According to OFR2, zincblende Si0.5Ge0.5 (+2% strain applied along the [001] axis) has a m_e* of 0.28 m₀.
According to rVV10, C4H4TlI3N2 (space group #2) (+1.5% strain applied along the [010] axis) (remark: doubtful) has a m_e* of 1.57 m₀.
According to r2SCAN, FrK2AgAu2P2 (space group C2/m) (remark: doubtful) has a m_e* of 0.27 m₀.
At the PBEsol level, GaB4As3PSb (space group P1) (at 12 GPa) (remark: doubtful) shows a m_e* of 0.29 m₀.